First-principles data

| Compound | Space group | Case | Theory | Remark | Result |
|---|---|---|---|---|---|
| tetragonal Mo<sub>4</sub>Ta<sub>5</sub> | I4/mmm, no. 139 | (110) face, film thickness 20.4 Å | LDA | - | density of states within about 0.2 eV of the Fermi energy 0.750 states/eV per atom |
| triclinic CdHg<sub>2</sub>Te<sub>4</sub>Zn | P1, no. 1 | neutral Cd vacancy defect, 32 atoms/cell | HSE06 | - | calculated largest gap near E<sub>F</sub> 0.835 eV; calculated E<sub>LUMO</sub> − E<sub>HOMO</sub> 0.000 eV |
| tetragonal AsLa<sub>2</sub>O<sub>2</sub>PPd<sub>2</sub> | P4mm, no. 99 | - | AM05 | - | density of states within about 0.4 eV of the Fermi energy 0.411 states/eV per atom |
| rhombohedral Ni<sub>4</sub>O<sub>8</sub>Sr | R-3m, no. 166 | - | LDA | - | density of states within about 0.4 eV of the Fermi energy 0.695 states/eV per atom; spin polarization near E<sub>F</sub> 36.18 %; highest spin magnetic moment among all atomic sites 0.887 μ_B |
| orthorhombic Al<sub>2</sub>CuMo | Cmmm, no. 65 | neutral N interstitial defect, 32 atoms/cell | r2SCAN-L | - | density of states within about 0.4 eV of the Fermi energy 0.374 states/eV per atom |
| tetragonal Al<sub>2</sub>NiTi | P4/mmm, no. 123 | (110) face, film thickness 4.0 Å | LDA | - | calculated band gap E<sub>g</sub> 0.00 eV |
| NbAu2 | P6/mmm | Pd substituting for Au, 1 in 18 | PET-OMat-S (machine-learned potential) | - | ΔE<sub>sub</sub> -0.46 eV |
| cubic IrMnSnTi | F-43m, no. 216 | - | r²SCAN | - | calculated largest gap near E<sub>F</sub> 0.521 eV; calculated E<sub>LUMO</sub> − E<sub>HOMO</sub> 0.521 eV |
| tetragonal Cr<sub>2</sub>VW | P4/mmm, no. 123 | Hf substituting for W, substituted fraction x = 1/8 | r²SCAN | - | ΔE<sub>sub</sub> 1.03 eV |
| tetragonal C<sub>2</sub>La<sub>3</sub>Si<sub>2</sub> | I4/mmm, no. 139 | (100) face, film thickness 5.7 Å | LDA | - | E<sub>vac</sub> − E<sub>F</sub> 3.47 eV |
| In2Al3As3Sb2 | Imm2 | Te substituting for Sb (next to 4 Al), 1 in 10 | AM05 | doubtful: it includes the strain energy of another functional's geometry | ΔE<sub>sub</sub> 0.06 eV |
| monoclinic AlN<sub>3</sub>ScY | Cm, no. 8 | - | r²SCAN | - | transverse sound velocity v<sub>t</sub> of the polycrystalline aggregate 4.770 km/s; Debye temperature (elastic) 691.3 K |
| rhombohedral O<sub>4</sub>Sc<sub>2</sub>Zn | R3m, no. 160 | neutral Sc vacancy defect (6-fold site), 28 atoms/cell | r²SCAN | - | mean radial shift ⟨Δr⟩ of the defect's first neighbours (negative if inward) 0.183 angstrom; displacement d<sub>max</sub> of the most displaced host atom 0.258 angstrom |
| orthorhombic FGaS | Pnnm, no. 58 | freestanding sheet, 3 ML | r²SCAN | - | CBM depth below vacuum 4.81 eV |
| triclinic Bi<sub>4</sub>O<sub>11</sub>Ta<sub>2</sub> | P-1, no. 2 | Ru substituting for Ta (site 2 of 2), substituted fraction x = 1/4 | r²SCAN | doubtful: two programs disagree under PBEsol | highest spin magnetic moment among all atomic sites 1.682 μ_B |
| tetragonal Ca<sub>2</sub>GeIr<sub>2</sub>Si | P4mm, no. 99 | neutral Si vacancy defect, supercell size: 24 atoms, reference: pure elements | r2SCAN+rVV10 | - | ΔE<sub>f</sub> 3.48 eV |